DFT results

crystal; symmetry; theory; result
MnRh5In4; No. 123; DFT (r2SCAN); "average volume of manganese atoms by Bader partitioning 11.0 Å³; average volume of rhodium atoms by Bader partitioning 18.0 Å³; average volume of indium atoms by Bader partitioning 14.7 Å³"
Ca3Pd8Bi; R3m; DFT (r2SCAN); "bare Drude plasma energy 2.96 eV; minimum Drude plasma frequency over polarization directions 2.59 eV; lowest plasmon frequency 9.19 eV; Q_LSP (−ε′/ε″) at 633 nm 0.25; solar absorptivity of the opaque material 41 %; daylight transmittance of a 10 nm film 26 %"
Bi2O3; P42/nmc; DFT (r2SCAN); "in-plane electron effective mass m*ab 0.31 m_e; c-axis electron effective mass 0.38 m_e"
Ca3Ni2Si4O14; No. 15; r2SCAN+U; electron effective mass 14.00 m_e
alamosite (PbSiO3); -; DFT (r2SCAN); "⟨q_Bader⟩(Pb) 1.43 e; ⟨q_Bader⟩(Si) 3.32 e; ⟨q_Bader⟩(O) -1.59 e"
RbTlBeCl4; No. 11; r2SCAN+rVV10; electron effective mass 2.30 m_e
Hf4GaC2Se; No. 187; DFT (r2SCAN); "number of 5d electrons per hafnium atom in filled states 2.9; occupied Hf 5d band centre relative to EF -3.36 eV; number of 4s electrons per gallium atom in filled states 1.2; occupied Ga 4s band centre relative to EF -5.95 eV; number of 4p electrons per gallium atom in filled states 2.2; occupied Ga 4p band centre relative to EF -2.15 eV"
RaCaSn; No. 62; r2SCAN shifted to the HSE06 gap; "n(0) 3.80; electronic dielectric constant 14.4; n at 589 nm 3.62; Δn (long-wavelength limit) 0.127; optical birefringence at 589 nm 0.157; E_onset (direct absorption, α = 1/μm) 0.73 eV"